Simulation summary

r2SCAN with independent particles and HSE06's gap run on Ba2WO5 (Pnma), gap: HSE06, wavelength: 589, thickness: 500 finished: difference in optical absorption threshold between polarizations = 0.08 eV, absorption coefficient at 589 nm = 0.00 per μm, theoretical maximum solar cell efficiency for a film 500 nm thick = 0.0 %, ε_∞ (IPA) = 4.28, Abbe's number = 29.4